DFT results

Task: estimate the ωB97M-V//r2SCAN+rVV10 result for WF6 on hexagonal La2O3(0001) after fluorination, bearing 15.0 F per square nanometre (associative (non-dissociative) adsorption at 0.83 nm⁻²) (remark: not checked against measurements; one of several forms of this termination; the surface is metastable, as it has a lower form).
Answer: electronic adsorption energy ΔE_ads, exothermic negative -0.73 eV

Q: What does rev-vdW-DF2 give for SiH2Cl2 on the Co/Si-terminated (100) surface of CoSi at an initial CO coverage of 3.4 nm⁻² (in-plane cell area 1.17 nm²) (remark: this method missed its lab check on clean surfaces)?
A: The adsorbate binding energy (negative = attractive) is -1.76 eV.

Task: estimate the ωB97M-V//r2SCAN+rVV10 result for HCOOH on bare C-type (bixbyite) In2O3(111) (associative (non-dissociative) adsorption at 0.56 nm⁻²) (remark: at best metastable, as a reacted form is lower in r2SCAN+rVV10; a bond of the surface opens).
Answer: electronic adsorption energy ΔE_ads, exothermic negative -1.21 eV

Task: estimate the rev-vdW-DF2//r2SCAN+rVV10 result for acetylacetone (enol) adsorbed on GaAs(110), with one OH on each top Ga and one H on each top As (coverage 0.74 per nm², intact) (remark: not checked against measurements; the surface is metastable, as it has a lower form).
Answer: electronic adsorption energy ΔE_ads, exothermic negative -0.75 eV

Task: estimate the RPBE//rev-vdW-DF2 result for Al(C2H5)3 adsorbed on Al/Cu-terminated η2-CuAl(001) (axes b < c < a) (remark: the same calculation in rev-vdW-DF2 missed its lab check; some starts fell apart, so it may be short-lived).
Answer: adsorbate binding energy (negative = attractive) -0.22 eV and formation energy w.r.t. Al(s) + CH4(g) + H2(g) 4.74 eV

Task: estimate the optB88-vdW//rev-vdW-DF2 result for Rh(MeCp)(chd) adsorbed on Rh(111) precovered with 7.6 O per nm² (1.57 nm² cell, chd: 1,3-cyclohexadiene) (remark: the same calculation in rev-vdW-DF2 missed its lab check on clean surfaces; includes a transfer of charge that depends on the cell, and is probably overstated; the layer has a lower arrangement that the search missed; the search may have missed a lower arrangement of the layer).
Answer: adsorbate binding energy (negative = attractive) -1.42 eV

Q: What does r2SCAN+rVV10//rev-vdW-DF2 give for N2H4 adsorbed on Ru(10-15) precovered with 2.4 Me-amd per nm² (1.69 nm² cell, Me-amd: N,N'-dimethylacetamidinate) (remark: the same calculation in rev-vdW-DF2 missed its lab check on clean surfaces)?
A: The adsorbate binding energy (negative = attractive) is -1.61 eV.

Task: estimate the r2SCAN+rVV10 result for NH2-adsorbed fluorinated α-Al2O3(0001) slab with 5.1 terminal and 5.1 bridging F per nm² (associative (non-dissociative) adsorption at 0.73 nm⁻²) (remark: not checked against measurements).
Answer: electronic adsorption energy ΔE_ads, exothermic negative -1.50 eV

Task: estimate the r2SCAN+rVV10//rev-vdW-DF2 result for H2 on the Al-terminated (110) surface of D0₂₃ ZrAl3 (remark: the same calculation in rev-vdW-DF2 missed its lab check).
Answer: adsorbate binding energy (negative = attractive) -0.05 eV

Q: What does HSE06-D3//r2SCAN+rVV10 give for C2H6/hydroxylated wz-ZnO(0001) with a bridging OH coverage of 5.6 nm⁻² (associative (non-dissociative) adsorption at 0.92 nm⁻²) (remark: not checked against measurements; the slab has an unscreened polarization field)?
A: The electronic adsorption energy ΔE_ads, exothermic negative is -0.33 eV.

Task: estimate the r2SCAN+rVV10//rev-vdW-DF2 result for Mo(N(CH3)2)4 adsorbed on Mo(110) pre-covered by 14.3 Zn atoms nm⁻² (in-plane cell area 1.75 nm²) (remark: the same calculation in rev-vdW-DF2 missed its lab check on clean surfaces).
Answer: adsorbate binding energy (negative = attractive) -1.12 eV

Task: estimate the ωB97M-V//r2SCAN+rVV10 result for EtOH adsorbed on AlN(10-10), with one F on each top Al and one H on each top N (associative (non-dissociative) adsorption at 1.08 nm⁻²) (remark: not checked against measurements).
Answer: electronic adsorption energy ΔE_ads, exothermic negative -0.85 eV

Task: estimate the rev-vdW-DF2 result for AlH3(N(CH3)3) adsorbed on Al-terminated Al3Ta(110) precovered with 7.2 Cl per nm² (in-plane cell area 1.4 nm²) (remark: this method missed its lab check on clean surfaces; the surface itself rearranges; an adsorbed state may be short-lived; the layer has a lower arrangement that the search missed; may include a further rebuilding of the surface).
Answer: adsorbate binding energy (negative = attractive) -1.60 eV

Task: estimate the r2SCAN+rVV10//rev-vdW-DF2 result for CH4 adsorbed on Al/Co-terminated CoAl(110) precovered with 6.6 Al(CH3) per nm² (0.91 nm² cell) (remark: the same calculation in rev-vdW-DF2 missed its lab check on clean surfaces; the slab's lower magnetic state isn't used).
Answer: adsorbate binding energy (negative = attractive) -0.10 eV and shift in adsorption energy vs. the clean surface (positive if weaker) 0.02 eV

Task: estimate the vdW-DF2 result for SiH2(NHtBu)2 adsorbed on bare Pt(111) (associative (non-dissociative) adsorption at 0.60 nm⁻²) (remark: the same calculation in r2SCAN+rVV10 missed its lab check; at best metastable, as a reacted form is lower in r2SCAN+rVV10).
Answer: electronic adsorption energy ΔE_ads, exothermic negative -0.68 eV

Task: estimate the HSE06-D3//r2SCAN+rVV10 result for atomic N adsorbed on Ge(111), with one H on each top Ge atom (coverage 0.80 per nm²) (remark: not checked against measurements; at best metastable, as a reacted form is lower in r2SCAN+rVV10; a bond of the surface opens).
Answer: electronic adsorption energy ΔE_ads, exothermic negative -2.45 eV and energy of adsorption from half an isolated N2 molecule 2.45 eV

Task: estimate the r2SCAN+rVV10 result for ZrCl4 on clean Au(111) (associative (non-dissociative) adsorption at 0.86 nm⁻²) (remark: this method missed its lab check; the real surface's reconstruction is left out).
Answer: electronic adsorption energy ΔE_ads, exothermic negative -0.78 eV

Q: What does optB88-vdW//rev-vdW-DF2 give for SiH4 on Si-terminated Mo3Si(110) with 3.7 preadsorbed PF3 per nm² (in-plane cell area 1.35 nm²) (remark: the same calculation in rev-vdW-DF2 missed its lab check on clean surfaces; the layer rearranges into a higher form than its reference, and a lower one may exist)?
A: The adsorbate binding energy (negative = attractive) is -0.91 eV and the shift in adsorption energy vs. the clean surface (positive if weaker) is 0.34 eV.

Q: What does r2SCAN+rVV10//rev-vdW-DF2 give for SiH2I2 on the Ni/Si-terminated (111) surface of NiSi at an initial CO coverage of 8.6 nm⁻² (in-plane cell area 1.16 nm²) (remark: the same calculation in rev-vdW-DF2 missed its lab check on clean surfaces; the surface itself rearranges; it may split as it lands)?
A: The adsorbate binding energy (negative = attractive) is -0.48 eV.

Task: estimate the ωB97M-V//r2SCAN+rVV10 result for SiH2(NEt2)2 adsorbed on bare β-Si3N4(0001) (associative (non-dissociative) adsorption at 0.67 nm⁻²) (remark: not checked against measurements; partly dissociated, with a bond stretched by over 18%; the surface is metastable, as it has a lower form; at best metastable, as a reacted form is lower in r2SCAN+rVV10).
Answer: electronic adsorption energy ΔE_ads, exothermic negative -4.95 eV

Q: What does ωB97M-V//r2SCAN+rVV10 give for C2H6 adsorbed on GaN(0001) with NH2 on 3/4 of the top Ga atoms and NH3 on the remaining 1/4 (associative (non-dissociative) adsorption at 0.95 nm⁻²) (remark: not checked against measurements; the slab has an unscreened polarization field)?
A: The electronic adsorption energy ΔE_ads, exothermic negative is -0.22 eV.

Task: estimate the optB88-vdW//rev-vdW-DF2 result for AlCpCl2 adsorbed on Al/Ru-terminated RuAl(110) (remark: the same calculation in rev-vdW-DF2 missed its lab check; an adsorbate's ring lies on the surface, and has nearly left its metal).
Answer: adsorbate binding energy (negative = attractive) -3.32 eV and formation energy w.r.t. Al(s) + CH4(g) + HCl(g) + H2(g) 0.10 eV

Q: What does r2SCAN+rVV10//rev-vdW-DF2 give for Al(Me-amd)(C2H5)2* on Al-terminated Ni2Al3(10-11) (Me-amd: N,N'-dimethylacetamidinate) (remark: the same calculation in rev-vdW-DF2 missed its lab check)?
A: The adsorbate binding energy (negative = attractive) is -2.45 eV and the formation energy w.r.t. Al(s) + CH4(g) + NH3(g) + H2(g) is 4.56 eV.

Task: estimate the HSE06-D3//r2SCAN+rVV10 result for octafluorocyclobutane adsorbed on fluorinated anatase TiO2(101), with 5.2 terminal F and 5.2 bridging F per nm² (associative (non-dissociative) adsorption at 0.86 nm⁻²) (remark: not checked against measurements).
Answer: electronic adsorption energy ΔE_ads, exothermic negative -0.29 eV

Q: What does rev-vdW-DF2 give for N2* on Al-terminated NiAl(100) (remark: this method missed its lab check)?
A: The adsorbate binding energy (negative = attractive) is -1.00 eV and the formation energy with NH3(g) and H2(g) as reference states is 0.68 eV.

Task: estimate the HSE06-D3//r2SCAN+rVV10 result for SiH3(NMe2) adsorbed on hydroxylated MgO(111), with 13.1 bridging OH per nm² (associative (non-dissociative) adsorption at 1.09 nm⁻²) (remark: not checked against measurements).
Answer: electronic adsorption energy ΔE_ads, exothermic negative -0.60 eV

Q: What does rev-vdW-DF2//r2SCAN+rVV10 give for dicobalt hexacarbonyl tert-butylacetylene adsorbed on bare rutile SnO2(110) (associative (non-dissociative) adsorption at 0.78 nm⁻²) (remark: not checked against measurements; depends on the slab's thickness)?
A: The electronic adsorption energy ΔE_ads, exothermic negative is -1.12 eV.

Q: What does r2SCAN+rVV10 give for OH adsorbed on the bare W2N(001) surface (tetragonal, β-Mo2N structure) (associative (non-dissociative) adsorption at 0.68 nm⁻²) (remark: this method missed its lab check; the clean slab may have lower forms; the surface is metastable, as it has a lower form; a bond of the surface opens)?
A: The electronic adsorption energy ΔE_ads, exothermic negative is -4.30 eV.

Task: estimate the ωB97M-V//r2SCAN+rVV10 result for ZrCl4 adsorbed on fluorinated bixbyite Y2O3(111), with 9.3 F per nm² (coverage 0.52 per nm², intact) (remark: not checked against measurements; one of several forms of this termination).
Answer: electronic adsorption energy ΔE_ads, exothermic negative -2.86 eV

Q: What does optB88-vdW//rev-vdW-DF2 give for AlCl3 adsorbed on Al-terminated θ-CuAl2(001) precovered with 6.8 I per nm² (1.46 nm² cell) (remark: the same calculation in rev-vdW-DF2 missed its lab check on clean surfaces; the surface itself rearranges)?
A: The adsorbate binding energy (negative = attractive) is -0.81 eV.

Task: estimate the HSE06-D3//r2SCAN+rVV10 result for the SiBr4/monoclinic ZrO2(-111) adsorption system, bare surface (associative (non-dissociative) adsorption at 0.75 nm⁻²) (remark: not checked against measurements; at best metastable, as a reacted form is lower in r2SCAN+rVV10).
Answer: electronic adsorption energy ΔE_ads, exothermic negative -1.18 eV

Q: What does rev-vdW-DF2 give for the WOCl3/WSi2(112) adsorption system (tetragonal phase, Si-terminated, 14.5 Si/nm² preadsorbed) (in-plane cell area 1.24 nm²) (remark: this method missed its lab check on clean surfaces; the surface itself rearranges; the layer rearranges into a lower form than its reference; the search may have missed a lower arrangement of the layer)?
A: The adsorbate binding energy (negative = attractive) is -2.64 eV.